Ge-for-Cu substitution at the Σ5 (310)[001] STGB of θ-CuAl₂, area per solute atom of 0.91 nm²
functional: DFT-r2SCAN
remark: not checked against measurements
effect of solute on work of separation, per solute atom, Rice-Wang (positive = cohesion-enhancing, negative = embrittling), ground-state solute site on either fracture surface: -1.36 eV
segregation-induced change in ideal work of fracture per unit area, solute at its most stable site on either fracture surface: -0.24 J m-2
surface binding energy of the solute with respect to a substitutional site in bulk CuAl₂, most stable site on either fracture surface, negative for binding: -1.47 eV

Zr at the [001] Σ13 (510) symmetric tilt grain boundary in fcc Cu, area per solute atom of 0.98 nm²
functional: DFT-r2SCAN
remark: only its sign was checked against measurements
effect of solute on work of separation, per solute atom, Rice-Wang (positive = cohesion-enhancing, negative = embrittling), ground-state solute site on either fracture surface: 1.29 eV
segregation-induced change in ideal work of fracture per unit area, solute at its most stable site on either fracture surface: 0.21 J m-2